Simulation summary

Task: estimate the DFT (r2SCAN) result for an O atom (bonded to 1 Ga and 2 Zn; 2.73 Å from the defect) at an O vacancy holding two H (charge 0; as two H on metals; the missing O was bonded to 1 Ga and 2 Zn; nearest metals Zn at 1.7 Å, Ga at 2.2 Å, Zn at 2.6 Å, Zn at 3.3 Å and Ga at 3.7 Å) in amorphous InGaZnO4 of low density (5.53 g/cm³) (remark: such values missed their lab check; a learned potential made the glass; includes a lasting rearrangement of the glass).
Answer: ¹⁷O quadrupole coupling constant (C_Q) 4.60 MHz and EFG asymmetry parameter η 0.29